crystal  space group  system  lab value  method  remark  result
Mg2SbN3  C2/c  -  -  hybrid DFT (HSE06)  -  E_f -0.38 eV atom⁻¹
MnCr2SnSe6  R3  -  -  hybrid DFT (HSE06)  -  maximum site-projected spin moment 4.517 Bohr magnetons
MgCd2Cu2O5  Cm  -  -  PET-OMat-S (machine-learned potential)  not the ground state  lowest zone-center optical phonon frequency (negative if imaginary) 56.04 cm^-1
MgSnP2O8  C2/m  -  -  MACE-MPA-0+D3(BJ) (machine-learned potential)  -  E_f -2.45 eV atom⁻¹
Hf2TaW6  C2/m  -  -  DFT-PBEsol  -  Debye temperature derived from elastic moduli 285.7 K
MgSc2ZrO6  R3  -  -  MACE-MPA-0 (machine-learned potential)  -  E_f -3.43 eV atom⁻¹
Fe2Co3PtNi2  Pmm2  -  -  DFT-PBEsol  -  magnetic moment 1.47 μB/atom
TaNbSi3C5  P3m1  -  -  BEEF-vdW  -  electronic DOS in a window of about ±0.2 eV centered on the Fermi energy 0.358 states/eV per atom
monoclinic ScOF  P21/c  -1% biaxial strain in the (001) plane  -  DFT (LDA)  doubtful  directional harmonic mean hole mass ⟨1/m_h*⟩⁻¹ 1.930 mₑ
Cr7Pb  I4/mmm  -  -  DFT (LDA)  -  electronic DOS in a window of about ±0.2 eV centered on the Fermi energy 1.058 states/eV per atom; maximum site-projected spin moment 0.000 Bohr magnetons
Mo3Au2  I4/mmm  -  -  PET-MAD-S 1.6 (machine-learned potential)  -  average volume per atom 16.4 Å³/atom
Ti4InSiN2  P-6m2  -  -  PET-MAD-S 1.6 (machine-learned potential)  -  E_f -1.28 eV atom⁻¹
ZrAu5Ag2  I4/mmm  -  -  DFT (r2SCAN)  -  density 14.92 g cm⁻³; ⟨d_NN⟩ 2.889 Å; lattice parameter along the a axis 4.292 Å; lattice constant c 15.62 Å; average distance from the Au site to its 12 nearest neighbors 2.945 Å
indium(III) telluride  Cmc21  under biaxial strain of +1% in the (001) plane, other dimensions fixed  -  HSE06+D3  -  ⟨d_NN⟩ 2.811 Å; distance from tellurium to the closest atom in its first coordination shell 2.749 Å; d_max from Te to its first coordination shell 3.083 Å
CsHI2  I4/mcm  -  -  RS-DDH  -  calculated band gap 5.95 eV
Sc4AlSeS2  P2/m  -  -  DFT (r2SCAN)  -  density 3.730 g cm⁻³; ⟨d_NN⟩ 2.646 Å; lattice parameter along the a axis 6.667 Å; unit-cell parameter b 3.676 Å; lattice constant c 6.695 Å; lattice angle β of the conventional cell 108.3 degrees
TiNbN2  R-3m  -  -  DFT-PBEsol  -  electronic DOS in a window of about ±0.2 eV centered on the Fermi energy 0.417 states/eV per atom; avg. Fermi velocity v_F 7.441 10⁵ m/s
Ca4Ir2Rh2AlGa  C2  -  -  MACE-MPA-0 (machine-learned potential)  -  average volume per atom 20.8 Å³/atom
Y4Hf2As5P  Cm  ε_[010] = +1.2%, uniaxial  -  DFT-PBEsol  -  electronic DOS in a window of about ±0.4 eV centered on the Fermi energy 0.286 states/eV per atom; elastic strain energy 1.275 meV atom⁻¹; uniaxial tensile stress (negative in compression) 1.599 GPa
molybdenum mononitride  Pnma  -  MoN (phase not stated): band gap = 0 eV (a metal, no gap)  DFT (r2SCAN)  -  calculated band gap 0.00 eV
Al2Ga5N4As3  Imm2  -  -  GAM  -  electronic DOS in a window of about ±0.4 eV centered on the Fermi energy 0.124 states/eV per atom
Y2Mn2Ga2B  C2/m  (100)-plane biaxial strain: +0.5%  -  HISS  doubtful: it relaxed to a cell whose proportions differ from the given one's by over 8%  calculated band gap 0.00 eV
Lu2Si2Se7  C2/m  -  -  DFT-PBEsol  -  calculated E_g^dir 1.037 eV
Au3InSn2  P6/mmm  -  -  r²SCAN-L  -  calculated band gap 0.00 eV